Computed values

NbAsSe [Immm, no. 71] was studied in HSE06, where its near-Fermi-level density of states (DOS, window half-width ≈ 0.4 eV) equals 0.369 states/eV per atom.

Within r²SCAN+SOC, the neutral point defect Rh$_{Pt}$ in ScRh$_2$PtB [P4/mmm, no. 123] (30-atom supercell) is found to have a near-Fermi-level density of states (DOS, window half-width ≈ 0.4 eV) of 0.347 states/eV per atom.

The point defect Zr$_{Ca}$ in CaCo$_4$P$_2$ [P4$_2$/mnm, no. 136] (substituted fraction x = 1/4) was studied in PBEsol, where its near-Fermi-level density of states (DOS, window half-width ≈ 0.4 eV) equals 1.000 states/eV per atom.

The point defect Nb$_{Ta}$ (next to 2 Ir and 6 W) in Ta$_4$W$_3$Ir [Pmmm, no. 47] (substituted fraction x = 1/16) was studied in HSE06, where its near-Fermi-level density of states (DOS, window half-width ≈ 0.4 eV) equals 0.409 states/eV per atom.

The neutral point defect Zn$_{Bi}$ (4-fold site) in Ca$_2$MgZnBi$_4$ [I-4m2, no. 119] (32-atom supercell) was studied in PBEsol (remark: doubtful), where its near-Fermi-level density of states (DOS, window half-width ≈ 0.4 eV) equals 0.296 states/eV per atom.

Within TM, Fe$_2$TlS$_2$ [I4/mmm, no. 139] is found to have a near-Fermi-level density of states (DOS, window half-width ≈ 0.4 eV) of 0.478 states/eV per atom.

Within SOGGA11, the neutral point defect V$_{Cu}$ (site 3 of 5) in NiCu$_{15}$ [P-6m2, no. 187] (48-atom supercell) is found to have a near-Fermi-level density of states (DOS, window half-width ≈ 0.4 eV) of 0.389 states/eV per atom.

The neutral point defect V$_{In}$ (next to 10 In and 2 Y) in YIn$_7$ [Fm-3m, no. 225] (32-atom supercell) was studied in PBEsol, where its near-Fermi-level density of states (DOS, window half-width ≈ 0.4 eV) equals 0.491 states/eV per atom.

Within r²SCAN+D3(BJ), the point defect I$_{Se}$ (site 1 of 4) in TaMoS$_2$Se$_2$ [P3m1, no. 156] (substituted fraction x = 1/12) is found to have a near-Fermi-level density of states (DOS, window half-width ≈ 0.4 eV) of 0.445 states/eV per atom.

Within BEEF-vdW, Ba$_3$Sr$_3$Mg$_3$ZnHg$_2$N$_3$ [Pmmm, no. 47] is found to have a near-Fermi-level density of states (DOS, window half-width ≈ 0.4 eV) of 0.658 states/eV per atom and an energy relative to the composition-weighted average of BaSrMgZnN and BaSrMgHgN in their Pmmm forms of 1.127 meV atom⁻¹.

Within r²SCAN, Hf substituting for Ca in CaPtAl [P4/nmm] (1 in 8) is found to have a near-Fermi-level density of states (DOS, window half-width ≈ 0.4 eV) of 0.521 states/eV per atom.

Within PBEsol, Ba5Al5Sn [P-6m2] (remark: doubtful) is found to have a near-Fermi-level density of states (DOS, window half-width ≈ 0.4 eV) of 0.474 states/eV per atom.

The neutral point defect In$_{Zn}$ in ZrCoZnIn [F-43m, no. 216] (32-atom supercell) was studied in WC, where its near-Fermi-level density of states (DOS, window half-width ≈ 0.4 eV) equals 0.390 states/eV per atom.

Within r²SCAN, TiGa$_6$ [P6$_3$/mmc, no. 194] is found to have a near-Fermi-level density of states (DOS, window half-width ≈ 0.4 eV) of 0.347 states/eV per atom.

The point defect Rh$_{Ta}$ (site 1 of 2) in 6R-TaS$_2$ [R3m, no. 160] (substituted fraction x = 1/8) was studied in r²SCAN+D3(BJ), where its near-Fermi-level density of states (DOS, window half-width ≈ 0.4 eV) equals 0.427 states/eV per atom.

Within r²SCAN+D3(BJ)-ATM, the point defect Sc$_{Ca}$ (next to 4 Ag and 4 Zn) in Ca$_3$Ag$_2$Zn [P4/mmm, no. 123] (substituted fraction x = 1/12) is found to have a near-Fermi-level density of states (DOS, window half-width ≈ 0.4 eV) of 0.640 states/eV per atom.